[r²SCAN+rVV10] gallium(001)/gallium phosphide (110) interface, fit 2 (remark: this method failed a lab check: work of separation): work of interfacial separation = 1.00 J/m²
[r²SCAN+rVV10 with HSE06 band edges] molybdenum diselenide/MoSSe van der Waals heterostructure (remark: this method failed a lab check: barrier for holes): VBO (bottom layer relative to the top layer) = 0.0324 eV
[r²SCAN+rVV10] SrSn(111)/NbRh₃(110) interface: work of interfacial separation = 2.81 J/m², closest atomic contact across the interface = 2.57 Å, Φ(film) − Φ(substrate) = -0.877 eV
[r²SCAN+rVV10 with HSE06 band edges] silver bromide (100) deposited on lead zirconate (001): VBO (film relative to the substrate) = 0.898 eV, CBO (film relative to the substrate) = -0.691 eV
[r²SCAN+rVV10 with HSE06 band edges] CaO₂H₂(0001) deposited on cesium oxide (0001): VBO (film relative to the substrate) = -3.70 eV, CBO (film relative to the substrate) = 0.176 eV
[r²SCAN+rVV10] Zr₅Ge₃(101̄0)/orthorhombic strontium zirconate (001) interface (remark: this method failed a lab check: work of separation): work of interfacial separation = 2.47 J/m²
[DFT-r2SCAN] ZrReSi (#189): V/N = 16.0 Å³/atom
[r²SCAN+rVV10 with HSE06 band edges] beryllium oxide (101̄0) deposited on Ba₂ZrO₄(001): VBO (film relative to the substrate) = -0.545 eV, CBO (film relative to the substrate) = 4.44 eV
[r²SCAN+rVV10 with HSE06 band edges] Co₂FeAl(100) deposited on barium orthostannate (001) (remark: this method failed a lab check: a barrier's change between two metals on one substrate): electron barrier height = 0.644 eV, hole barrier height = 3.78 eV
[r²SCAN+rVV10 with HSE06 band edges] strontium fluoride (111) deposited on BaAgSb(0001): VBO (film relative to the substrate) = -8.18 eV, CBO (film relative to the substrate) = 0.539 eV
[r²SCAN+rVV10] P42/mnm TaO2(100) on Pnma SnS(100) (remark: this method failed a lab check: work of separation): work of interfacial separation = 0.255 J/m²
[r²SCAN+rVV10 with HSE06 band edges] zinc gallate (111) deposited on strontium carbonate (001): VBO (film relative to the substrate) = 0.988 eV, CBO (film relative to the substrate) = -0.995 eV
[DFT-r2SCAN] gallium nitride–a-Al₀.₅La₀.₅O₀.₉₁N₀.₃₉ interface (remark: a learned potential made the glass): insulator density = 4.84 g/cc, insulator's high-frequency relative permittivity ε_∞ = 4.09
[r²SCAN+rVV10] P4/mmm Ba2Nb5O9(001) on F-43m InAs(110) (remark: this method failed a lab check: work of separation): work of interfacial separation = 0.791 J/m²
[r²SCAN+rVV10] FeCo(110)/orthorhombic barium titanate (010) interface: closest atomic contact across the interface = 2.06 Å, interfacial dipole shift = 1.42 eV
[r²SCAN+rVV10] molybdenum disilicide (001)/scandium fluoride (110) interface: closest atomic contact across the interface = 1.63 Å, interfacial dipole shift = -1.28 eV
[r²SCAN+rVV10] barium selenide (100)/cesium lead fluoride (100) interface: work of interfacial separation = 0.659 J/m², closest atomic contact across the interface = 2.70 Å, interfacial dipole shift = 1.63 eV
[DFT-r2SCAN] YRe₄P₂ (#136): rigidity modulus = 117 GPa, modulus of elasticity in tension = 306 GPa
[r²SCAN+rVV10] P63/mmc NbSe2(0001) on Fm-3m ZrN(100): work of interfacial separation = 1.79 J/m², closest atomic contact across the interface = 2.76 Å, Φ(film) − Φ(substrate) = 3.60 eV
[r²SCAN+rVV10 with HSE06 band edges] P-4m2 AlGaAs2(112) [zincblende (110)] on R-3m RbLaO2(10-14): VBO (film relative to the substrate) = 1.25 eV, CBO (film relative to the substrate) = -1.74 eV
[r²SCAN+DMFT at 600 K] La₃Ti₄O₁₂ (#167), double counting: following, kelvin: 600: share of the density of states projected onto magnetic ions at the poorer gap edge in dynamical mean-field theory (0 if there is no gap or a wide band sets it) = 0.00 %
[r²SCAN+rVV10 with HSE06 band edges] Fm-3m SrF2(110) on P-43m Cu3NbSe4(110): VBO (film relative to the substrate) = -4.29 eV, CBO (film relative to the substrate) = 2.63 eV
[r²SCAN+rVV10 with HSE06 band edges] I4/mcm Ni2B(101) on P-3m1 CaZn2As2(10-11) (remark: this method failed a lab check: a barrier's change between two metals on one substrate): electron barrier height = 1.12 eV, hole barrier height = 0.0975 eV
[DFT-r2SCAN] In₄GaN₅ (#36): V/N = 14.6 Å³/atom